DFT results

monoclinic Au2Cu8Si (#12), (100) surface plane, 6.3 Å film
functional: HISS
average DOS within approximately ±0.2 eV of the Fermi level: 0.288 states/eV per atom